DFT results

Calculations on tetragonal CuGeO2 in #129 with MACE-MPA-0 (machine-learned potential) (remark: doubtful: it includes the strain energy of another functional's geometry) yield a formation energy of -0.9 eV per atom.
With RPBE, we obtain for rhombohedral Sn2PbAu2Mg in #160 (remark: doubtful: it includes the strain energy of another functional's geometry) a formation energy of -0.2 eV per atom.
Experiment gives BaC2 (I4/mmm) a formation enthalpy of -18 kcal/mol (298 K). Calculations on monoclinic BaC2 in #15 with WC yield a formation energy of 0.1 eV per atom.
Calculations on hexagonal TlNa2BC2 in #187 with PET-MAD-S 1.6 (machine-learned potential) yield a formation energy of 1.1 eV per atom.
Experimentally, ZnO (wurtzite, P63mc) has a formation enthalpy of -83.2 kcal/mol. Calculations on rock salt ZnO with vdW-DF-C09 yield a formation energy of -1.7 eV per atom.
Calculations on Ni3Ag3Sn2 in Pm with SCAN (remark: doubtful: it includes the strain energy of another functional's geometry) yield a formation energy of 0.1 eV per atom.
With DFT-LDA, we obtain for PdNiGe2 in Pmn21 (remark: doubtful: it includes the strain energy of another functional's geometry) a formation energy of -0.4 eV per atom.
When SnBi4Te7 (P-3m1) is measured, the formation enthalpy is -0.2209 eV/atom (298 K, EMF). With MACE-MPA-0 (machine-learned potential), we obtain for SnBi4Te7 in P-3m1 (remark: doubtful: it includes the strain energy of another functional's geometry) a formation energy of -0.3 eV per atom.
Calculations on monoclinic Ti3NbO8 in #12 with optB86b-vdW (remark: doubtful: it includes the strain energy of another functional's geometry) yield a formation energy of -3.1 eV per atom.
Calculations on Ga3NSe3 in P-62m with PET-OMat-S+D3(BJ) (machine-learned potential) yield a formation energy of -0.2 eV per atom.
Calculations on CaPbRu2O6 in I-42m with SevenNet-l3i5 (machine-learned potential) yield a formation energy of -1.3 eV per atom.
Calculations on CuCrHfSe4 in P2/m with PET-OMat-S (machine-learned potential) yield a formation energy of -0.7 eV per atom.
With r2SCAN meta-GGA, we obtain for rhombohedral Sc3GaCdZnO8 in #160 a formation energy of -2.8 eV per atom.
With GGA-PBE, we obtain for rhombohedral TlNaF4 in #166 a formation energy of -2.2 eV per atom.
Calculations on monoclinic Zn2SiGeN4 in #7 with MACE-MPA-0 (machine-learned potential) yield a formation energy of -0.5 eV per atom.
With GGA-PBEsol, we obtain for monoclinic PdNiLi4As4 in #12 a formation energy of -0.5 eV per atom.
Calculations on AlHf3C2 MAX phase with r2SCAN meta-GGA yield a formation energy of -0.9 eV per atom.
With GGA-PBE, we obtain for hexagonal Ni4GeSi in #187 a formation energy of -0.4 eV per atom.
Calculations on trigonal NbTaSi2C4 in #156 (P3m1 atomic arrangement with 20% mixed pairs) with r2SCAN meta-GGA (remark: doubtful: it includes the strain energy of another functional's geometry) yield a formation energy of -0.1 eV per atom.
Calculations on In2GaAlP4 in Cm with vdW-DF (remark: doubtful: it includes the strain energy of another functional's geometry) yield a formation energy of -0.4 eV per atom.
Calculations on orthorhombic Mo2ZrN3 in #71 with PET-OMat-S (machine-learned potential) yield a formation energy of -0.7 eV per atom.
With GGA-PBEsol, we obtain for orthorhombic AgNiY2Mg in #65 a formation energy of -0.4 eV per atom.
With GGA-PBE, we obtain for tetragonal Zr2HfSiS8 in #115 a formation energy of -1.0 eV per atom.
Calculations on Zr3C in P6322 with AM05 (remark: doubtful: it includes the strain energy of another functional's geometry) yield a formation energy of -0.4 eV per atom.